Simulation summary

When the reaction [CHO2]* + HfCp(NMe2)3 → NMe2* + [CHO2]Hf(C5H5)(NMe2)2* (HfCp(NMe2)3 = (cyclopentadienyl)tris(dimethylamido)hafnium) at a full inhibitor layer of HCOOH (bound by HCOOH → CHO2* + ½ H2; 7.4 per nm²) on pristine W(110) (1.48 nm² of surface per supercell) is calculated with rev-vdW-DF2//r2SCAN+rVV10 (remark: not checked against measurements; from a constrained structure, not a true saddle), the transition-state level, with the zero of energy at the separated reactants is 4.53 eV and the transition-state energy relative to the adsorbed state is 5.22 eV.

When the reaction Si-O + NH3 → Si-NH2 + H-O of one molecule with one Si-O bond in OSG (SiCOH) with one methyl group per three Si atoms (modeled as Si30C10O55H30) (single 1.63 Å bond picked for low TS energy, attacked Si 4-fold coordinated by O, leaving O 2-fold coordinated by Si, bond angle at that O 126°) is calculated with PBE0-D3(BJ) on r2SCAN+rVV10 geometries (remark: barely checked against measurements; the glass is a bond-switching model; probably about 0.2 eV too low, to judge by coupled cluster on molecules), the transition state energy E_TS (referenced to the free gas and pristine glass) is 0.56 eV and the activation energy relative to the molecule's lowest-energy state next to the bond is 0.98 eV.

When the reaction O-[C6H12BO2]* + MoCl5 → O-MoCl4* + [C6H12BO2]Cl at a full inhibitor layer of pinacolborane (bound by HBpin + H* → BC6H12O2* + H2; 2.8 per nm²) on amorphous SiO2 with 4.1 OH/nm² (1.45 nm² of surface per supercell) is calculated with r2SCAN+rVV10 (remark: not checked against measurements; one patch of a glass that a learned potential made; the reference layer relaxed to a lower form; the slab has a lower form), the transition-state level, with the zero of energy at the separated reactants is 1.46 eV, the transition-state energy relative to the adsorbed state is 2.09 eV, the energy change of reaction from isolated reactants to adsorbed products is 0.72 eV and the reaction energy between isolated reactants and isolated products is 0.57 eV.

We ran rev-vdW-DF2//r2SCAN+rVV10 on the reaction HfI4 → HfI4* (between the inhibitors) at a full inhibitor layer of butanal (bound by butanal → C4H7O* + ½ H2; 3.8 per nm²) on pristine Ru(0001) (1.57 nm² of surface per supercell) (remark: not checked against measurements; the inhibitors move aside, over an unknown barrier; the top may be a constrained point on the way into the layer) and found that its transition-state level, with the zero of energy at the separated reactants is -0.26 eV and its transition-state energy relative to the adsorbed state is 0.28 eV.

When the reaction Si-O + H2O → Si-OH + H-O of one molecule with one Si-O bond in fluorosilicate glass (SiOF) with 7% F (modelled as Si36F8O68) (at one 1.62 Å bond picked for a low transition state, with the attacked Si bonded to 1 F and 3 O, and the leaving O to 2 Si at an angle of 135° to the bond) is calculated with r2SCAN+rVV10 (remark: barely checked against measurements; the glass is a bond-switching model; probably about 0.2 eV too low, to judge by coupled cluster on molecules), the transition state energy E_TS (referenced to the free gas and pristine glass) is 0.59 eV and the activation energy relative to the molecule's lowest-energy state next to the bond is 1.01 eV.

We ran r2SCAN+rVV10 on the reaction [CH3O3S]* + HfCp(NMe2)3 → NMe2* + [CH3O3S]Hf(C5H5)(NMe2)2* (HfCp(NMe2)3 = (cyclopentadienyl)tris(dimethylamido)hafnium) at a full inhibitor layer of methanesulfonic acid (bound by MeSO3H + OH* → CH3SO3* + H2O; 4.2 per nm²) on amorphous HfO2 with 6.7 OH/nm² (1.19 nm² of surface per supercell) (remark: not checked against measurements; from a constrained structure, not a true saddle; one patch of a glass that a learned potential made) and found that its transition-state level, with the zero of energy at the separated reactants is 1.22 eV and its transition-state energy relative to the adsorbed state is 1.99 eV.

When the reaction Mo(CO)6 → Mo(CO)5* + CO* at a full inhibitor layer of 2,2,6,6-tetramethyl-3,5-heptanedione (enol) (bound by Hthd → C11H19O2* + ½ H2; 1.3 per nm²) on pristine Mo(110) (1.54 nm² of surface per supercell) is calculated with optB88-vdW//r2SCAN+rVV10 (remark: not checked against measurements; from a constrained structure, not a true saddle; the top may be a constrained point on the way into the layer), the transition-state level, with the zero of energy at the separated reactants is -0.43 eV and the shift of the transition-state energy by the inhibitor, inhibited less uninhibited surface, each at its best site is 3.88 eV.

When the reaction Si-O + H2O → Si-OH + H-O of one molecule with one Si-O bond in H-free amorphous silicon oxycarbide with 9 at.% C (Si42C10O64 model) (for one representative 1.63 Å Si–O bond, attacked Si coordinated by 3 O and 1 C, leaving O by 2 Si, Si–O–Si angle 139°) is calculated with r2SCAN on r2SCAN+rVV10 geometries (remark: barely checked against measurements; the glass is a bond-switching model; other bonds change too; probably about 0.2 eV too low, to judge by coupled cluster on molecules; the highest of 3 saddles), the transition state energy E_TS (referenced to the free gas and pristine glass) is 2.18 eV.

We ran PBE0-D3(BJ) on r2SCAN+rVV10 geometries on the reaction Si-H + H2S → Si-SH + H2 of one molecule with one Si-H bond in hydrogenated amorphous silicon nitride (SiN:H) with 20% H (modelled as Si44N62H26) (at one 1.48 Å bond picked as typical, with the attacked Si bonded to 1 H and 3 N, and the leaving H to 1 Si) (remark: barely checked against measurements; the glass is a bond-switching model; probably about 0.2 eV too low, to judge by coupled cluster on molecules) and found that its transition state energy E_TS (referenced to the free gas and pristine glass) is 1.76 eV and its activation energy relative to the molecule's lowest-energy state next to the bond is 1.39 eV.

When the reaction Si-O + HF → Si-F + H-O of one molecule with one Si-O bond in amorphous phase of Al2SiO5 (one typical bond, r(Si–O) = 1.7 Å, CN(attacked Si) = 4 O, CN(leaving O) = 2 Si + 1 Al, θ at O = 92°, 139° relative to the bond) is calculated with PBE0-D3(BJ) on r2SCAN+rVV10 geometries (remark: barely checked against measurements; a learned potential made the glass; other bonds change too; probably about 0.2 eV too low, to judge by coupled cluster on molecules; the search is unsure in glasses with a metal; includes a lasting rearrangement of the glass), the transition state energy E_TS (referenced to the free gas and pristine glass) is 1.24 eV.

When the reaction N-[C4H8O]* + HfCp(NMe2)3 → N-Hf(C5H5)(NMe2)2* + [C4H8O]NMe2* (HfCp(NMe2)3 = (cyclopentadienyl)tris(dimethylamido)hafnium) at a full inhibitor layer of butanal (bound by butanal → C4H8O*; 0.9 per nm²) on amorphous Si3N4, surface groups: 4.3 NH2/nm² + 4.3 NH/nm² (1.16 nm² of surface per supercell) is calculated with r2SCAN+rVV10 (remark: not checked against measurements; a structure isn't fully relaxed; from a constrained structure, not a true saddle; its edge-sharing tetrahedra may be unusually reactive; one patch of a glass that a learned potential made; the slab has a lower form), the transition-state level, with the zero of energy at the separated reactants is 4.48 eV and the transition-state energy relative to the adsorbed state is 5.66 eV.

When the reaction Ru(cymene)(chd) → Ru(cymene)* + chd* (with further changes of bonds; Ru(cymene)(chd) = (1,3-cyclohexadiene)(p-cymene)ruthenium) on bare TiSi2 (C54) (001) (1.57 nm² of surface per supercell) is calculated with rev-vdW-DF2//r2SCAN+rVV10 (remark: r2SCAN+rVV10 missed its lab check on barriers; a higher saddle may lie on the way; the slab has a lower form), the transition-state level, with the zero of energy at the separated reactants is -2.14 eV.

When the reaction [C4H9S]* + W(CO)6 → [C4H9S]W(CO)5* + CO at a full inhibitor layer of butanethiol (bound by BuSH → C4H9S* + ½ H2; 5.6 per nm²) on TiN(100) (clean surface) (1.78 nm² of surface per supercell) is calculated with r2SCAN+rVV10 (remark: not checked against measurements; from a constrained structure, not a true saddle; the reference layer relaxed to a lower form), the transition-state level, with the zero of energy at the separated reactants is 4.73 eV.

We ran r2SCAN on r2SCAN+rVV10 geometries on the reaction Si-N + H2O → Si-OH + H-N of one molecule with one Si-N bond in amorphous phase of Hf2Si2O5N2 (one 1.69 Å Si-N bond singled out for a low TS, attacked Si center bearing 3 O and 1 N, outgoing N attached to 1 Si and 3 Hf with its other bonds 95°, 97° and 138° from the one that breaks) (remark: barely checked against measurements; a learned potential made the glass; other bonds change too; probably about 0.2 eV too low, to judge by coupled cluster on molecules; the search is unsure in glasses with a metal; the attacked bond doesn't fully break) and found that its transition state energy E_TS (referenced to the free gas and pristine glass) is 0.30 eV.

When the reaction Ru(EtCp)2 → Ru(EtCp)* + EtCp* (Ru(EtCp)2 = bis(ethylcyclopentadienyl)ruthenium) at a full inhibitor layer of trichloro(propyl)silane (bound by Si(nPr)Cl3 → SiC3H7Cl2* + Cl*; 2.0 per nm²), less one molecule per cell, on pristine Cu(111) (1.48 nm² of surface per supercell) is calculated with optB88-vdW//r2SCAN+rVV10 (remark: not checked against measurements; an unconfirmed saddle; the inhibitors move aside, over an unknown barrier), the transition-state level, with the zero of energy at the separated reactants is -0.08 eV, the transition-state energy relative to the adsorbed state is 1.30 eV and the shift of the transition-state energy by the inhibitor, inhibited less uninhibited surface, each at its best site is 0.14 eV.

We ran HSE06-D3(BJ)//r2SCAN+rVV10 on the reaction [C6H5O]* + MoCl5 → Cl* + [C6H5O]MoCl4 at a full inhibitor layer of phenol (bound by phenol + OH* → C6H5O* + H2O; 3.6 per nm²) on amorphous Al2O3 with 7.2 OH per nm² (1.11 nm² cell) (remark: not checked against measurements; from a constrained structure, not a true saddle; its electronic state is in doubt; one patch of a glass that a learned potential made; the constraint may raise the top; the products lie above the transition state; the slab has a lower form) and found that its transition-state level, with the zero of energy at the separated reactants is 0.20 eV.

We ran optB88-vdW//r2SCAN+rVV10 on the reaction O-H* + MoO2Cl2 → O-MoO2Cl* + HCl at a full inhibitor layer of trimethoxy(propyl)silane (bound by Si(nPr)(OMe)3 + H* → SiC5H13O2* + CH4O; 1.6 per nm²) on amorphous Ta2O5 with 4.7 OH per nm² (1.27 nm² cell) (remark: not checked against measurements; one patch of a glass that a learned potential made; the slab has a lower form) and found that its transition-state level, with the zero of energy at the separated reactants is -0.33 eV, its transition-state energy relative to the adsorbed state is 0.66 eV, its shift of the transition-state energy by the inhibitor, inhibited less uninhibited surface, each at its best site is 0.93 eV, its energy change of reaction from isolated reactants to adsorbed products is -0.80 eV and its reaction energy between isolated reactants and isolated products is -0.34 eV.

When the reaction Na-O + H2O → Na-OH + H-O of one molecule with one Na-O bond in amorphous Na2Si2O5 (at one 2.33 Å bond picked as typical, with the attacked Na bonded to 5 O, and the leaving O to 1 Si and 3 Na at angles of 94°, 101° and 113° to the bond) is calculated with r2SCAN+rVV10 (remark: barely checked against measurements; a learned potential made the glass; other bonds change too; probably about 0.2 eV too low, to judge by coupled cluster on molecules; the search is unsure in glasses with a metal; the attacked bond doesn't fully break), the transition state energy E_TS (referenced to the free gas and pristine glass) is 0.51 eV and the activation energy relative to the molecule's lowest-energy state next to the bond is 1.39 eV.

When the reaction Ru(EtCp)2 → C14H17Ru* + H* (by C-H scission, and then H2O leaves to the gas; Ru(EtCp)2 = bis(ethylcyclopentadienyl)ruthenium) at a full inhibitor layer of (dimethylamino)trimethylsilane (bound by SiMe3(NMe2) + H* → SiC3H9* + C2H7N; 2.8 per nm²) on Cu2O(100) model of the Cu native oxide, with 5.6 bridging OH sites per nm² (1.43 nm² of surface per supercell) is calculated with rev-vdW-DF2//r2SCAN+rVV10 (remark: not checked against measurements; a higher saddle may lie on the way; a surface atom is drawn up, over an unknown barrier; an unconfirmed saddle), the transition-state level, with the zero of energy at the separated reactants is 2.36 eV, the transition-state energy relative to the adsorbed state is 2.99 eV and the shift of the transition-state energy by the inhibitor, inhibited less uninhibited surface, each at its best site is 1.66 eV.

When the reaction O-[C6H11]* + HfCl4 → O-HfCl3* + [C6H11]Cl at a full inhibitor layer of 3-hexyne (bound by hexyne + H* → C6H11*; 2.7 per nm²), less one molecule per cell, on amorphous TiO2 with 4.1 OH per nm² (1.46 nm² cell) is calculated with rev-vdW-DF2//r2SCAN+rVV10 (remark: not checked against measurements; from a constrained structure, not a true saddle; one patch of a glass that a learned potential made), the transition-state level, with the zero of energy at the separated reactants is 0.17 eV and the transition-state energy relative to the adsorbed state is 2.07 eV.

We ran RPBE//r2SCAN+rVV10 on the reaction AsH3(g) → AsH2* + H* (dissociative adsorption) at the two atoms of one dimer (bare Si and bare Si) on bare Si(001)-2×1 surface with one As atom buried just below the reaction site (slab model with a 2.36 nm² lateral cell) (remark: r2SCAN+rVV10 missed its lab check on barriers) and found that its ΔE‡ measured from the infinitely separated reactants is 0.21 eV.

We ran r2SCAN on r2SCAN+rVV10 geometries on the reaction Si-Si + H2O → Si-OH + H-Si of one molecule with one Si-Si bond in amorphous H12Si108 (a-Si:H, 10 at.% H) (cleaving one typical 2.34 Å bond, attacked Si 4-fold and leaving Si 4-fold coordinated by Si, angles to the bond at the leaving atom 106°, 106° and 109°) (remark: barely checked against measurements; a learned potential made the glass; other bonds change too; some cells of the glass have a lower form; probably about 0.2 eV too low, to judge by coupled cluster on molecules; the highest of 2 saddles; a higher saddle may lie on the way) and found that its transition state energy E_TS (referenced to the free gas and pristine glass) is 2.18 eV.

When the reaction Si-C + NH3 → Si-NH2 + H-C of one molecule with one Si-C bond in carbon-bridged OSG (SiCOH) with bridging CH2:O = 1:3 (model Si32C16O48H32) (average of 3 typical bonds) is calculated with rev-vdW-DF2 on r2SCAN+rVV10 geometries (remark: barely checked against measurements; the glass is a bond-switching model; probably about 0.2 eV too low, to judge by coupled cluster on molecules), the transition state energy E_TS (referenced to the free gas and pristine glass) is 2.20 eV and the activation energy relative to the molecule's lowest-energy state next to the bond is 2.56 eV.

When the reaction Si-N + H2O → Si-OH + H-N of one molecule with one Si-N bond in a-SiOCN containing 11 at.% H (Si40O40N18C10H14 cell) (cleavage of one 1.68 Å bond selected for a low-lying TS, attacked Si coordinated to 3 O and 1 N, departing N to 1 H and 2 Si at 118° and 125° relative to the cleaved bond) is calculated with r2SCAN+rVV10 (remark: barely checked against measurements; the glass is a bond-switching model; probably about 0.2 eV too low, to judge by coupled cluster on molecules; the attacked bond doesn't fully break), the transition state energy E_TS (referenced to the free gas and pristine glass) is 0.11 eV and the activation energy relative to the molecule's lowest-energy state next to the bond is 0.78 eV.